low-cristobalite SiO$_{2}$(101) with 4.9 OCH$_{3}$ per square nanometre, etch step (*O)3Si(OCH3) + HF(g) + NH3(g) → (*O)2SiF(OCH3) + *OH + NH3(g) (HF breaking the Si-O back bond, with NH3 as the proton's relay), A$_{cell}$ = 1.63 nm² / HSE06-D3(BJ)//r2SCAN+rVV10 / calculated gap of the thin slab with its surface states (before the step) 6.95 eV / highest occupied level of the slab (before the step, relative to vacuum) -7.59 eV / lowest unoccupied level of the slab (before the step, relative to vacuum) -0.64 eV / calculated gap of the thin slab with its surface states (after the step, with any gaseous product gone) 6.85 eV / highest occupied level of the slab (after the step, with any gaseous product gone, relative to vacuum) -7.49 eV / lowest unoccupied level of the slab (after the step, with any gaseous product gone, relative to vacuum) -0.64 eV
Ge(111):H (1 H per top Ge), etch step (*Ge)GeF3 + HCl(g) → *GeH + GeClF3(g) (HCl breaking the last Ge-Ge back bond; once the site has reacted with 2 HF), A$_{cell}$ = 1.25 nm² / HSE06-D3(BJ)//r2SCAN+rVV10 (remark: its k-points omit Γ, so the gap may be too wide; may include the relief of strain in an etched pit) / calculated gap of the thin slab with its surface states (after the step, with any gaseous product gone) 1.90 eV / highest occupied level of the slab (after the step, with any gaseous product gone, relative to vacuum) -4.89 eV / lowest unoccupied level of the slab (after the step, with any gaseous product gone, relative to vacuum) -3.00 eV
hydroxylated α-Al$_{2}$O$_{3}$(0001) surface bearing 15.3 bridging OH per nm², reaction O-AlMe(OiPr)* + N2O → O-Al(OMe)(OiPr)* + N2 (oxidant's insertion; following O-H* + AlMe2(OiPr) → O-AlMe(OiPr)* + CH4; the grafted Al is bonded to one O and one OH of the surface), A$_{cell}$ = 1.37 nm² / HSE06-D3(BJ)//r2SCAN+rVV10 / calculated gap of the thin slab with its surface states (before the step) 5.50 eV / highest occupied level of the slab (before the step, relative to vacuum) -6.43 eV / lowest unoccupied level of the slab (before the step, relative to vacuum) -0.92 eV / calculated gap of the thin slab with its surface states (at the transition state) 2.90 eV / calculated gap of the thin slab with its surface states (after the step, with any gaseous product gone) 5.65 eV / highest occupied level of the slab (after the step, with any gaseous product gone, relative to vacuum) -6.61 eV
β-Si3N4(0001) with 6.0 NH2 and 6.0 NH per nm², etch step (*N)2(*NH)Si(CH3) + HCl(g) → (*N)2(*NH)SiCl + CH4(g) (HCl replacing CH3), 1.50 nm² cell / r2SCAN+rVV10 / calculated gap of the thin slab with its surface states (before the step) 3.74 eV / calculated gap of the thin slab with its surface states (after the step, with any gaseous product gone) 3.91 eV
otherwise clean Si(111)-2×2 with adatoms, reaction Br* + H* → HBr(g) (recombinative desorption) at an adatom and the nearest rest atom (Ge-Br and Ge-H), 1.54 nm² cell / HSE06-D3(BJ)//r2SCAN+rVV10 (remark: its k-points omit Γ, so the gap may be too wide) / calculated gap of the thin slab with its surface states (before the step) 1.03 eV / highest occupied level of the slab (before the step, relative to vacuum) -5.51 eV / lowest unoccupied level of the slab (before the step, relative to vacuum) -4.49 eV / calculated gap of the thin slab with its surface states (after the step, with any gaseous product gone) 1.03 eV / highest occupied level of the slab (after the step, with any gaseous product gone, relative to vacuum) -5.20 eV / lowest unoccupied level of the slab (after the step, with any gaseous product gone, relative to vacuum) -4.17 eV